[r2SCAN meta-GGA] In₂S₂Se (I4₁md, No. 109) (remark: doubtful): harmonic average of the effective mass of holes over crystal directions = 0.904 m0
[r2SCAN+rVV10] Hg₄Pb₂S₃Se₃ (P1, No. 1): harmonic average of the effective mass of holes over crystal directions = 1.093 m0
[LAK] HfMg₃N₆Ti₂ (C2/m, No. 12): harmonic average of the effective mass of holes over crystal directions = 0.461 m0
[HISS] SrCuO6I (P312) (remark: doubtful): harmonic average of the effective mass of holes over crystal directions = 6.071 m0
[TM] Ge₄Mg₂S₂Se₃Te (Cm, No. 8): harmonic average of the effective mass of holes over crystal directions = 0.303 m0
[r2SCAN meta-GGA] Al₂STe₂ (Imm2, No. 44): harmonic average of the effective mass of holes over crystal directions = 0.618 m0, G_VRH = 17.73 GPa, polycrystalline Young's modulus (Hill) = 43.21 GPa, Hill-averaged Poisson ratio = 0.219, vL (polycrystal) = 3.588 km/s
[mBEEF] MgY4Se7 (Cm): harmonic average of the effective mass of holes over crystal directions = 0.556 m0
[DFT (PBEsol)] Cu₂GeS₃ (Cmc2₁, No. 36) (remark: doubtful): harmonic average of the effective mass of holes over crystal directions = 0.455 m0
[HSE06 hybrid DFT] K2Au2I3Cl (Cm): harmonic average of the effective mass of holes over crystal directions = 1.380 m0
[r2SCAN meta-GGA] Cd₂MgSSe₂ (P3m1, No. 156): harmonic average of the effective mass of holes over crystal directions = 0.585 m0
[DFT-LDA] AlAsPSc (Cm, No. 8): harmonic average of the effective mass of holes over crystal directions = 1.242 m0
[LAK] Mg₄S₂SeTe (Pmm2, No. 25) (remark: doubtful): harmonic average of the effective mass of holes over crystal directions = 0.692 m0